First-principles data

Calculations on a sheet of BiSb5Se3Te6 (-1.5% uniaxial strain along a shortest lattice vector) with revPBE+D3(BJ) yield an IP of 4.87 eV.